Simulation summary

r2SCAN gives La2UO6 (P2_12_12_1, orthorhombic) a magnetic moment per atom of 0.00 μ_B/atom.

r2SCAN+rVV10 predicts that Sn2GeO6 (P4_2/mnm, tetragonal) has a volume per atom of 11.1 Å3/atom.

r2SCAN predicts that YbWO4 (Pbcn, orthorhombic) (remark: without spin-orbit coupling) has a computed band gap of 0.15 eV.

r2SCAN gives Hf3C2Sb2 (P-3m1, trigonal) an E_f of -0.82 eV per atom.

r2SCAN+rVV10 gives Sb2SeS2 (Pnma, orthorhombic) a bulk modulus K of 29 GPa.

HSE06 gives Ga3Al5Sb8 (P-4, tetragonal) a computed minimum direct band gap of 1.56 eV and a computed band gap including spin-orbit coupling of 1.21 eV.

HSE06 predicts that KZnRhSe3 (R3m, rhombohedral) has a magnetic moment per atom of 0.00 μ_B/atom.

r2SCAN+rVV10 predicts that Sr2Mg3Se5 (P2/m, monoclinic) has an E_f of -1.76 eV per atom.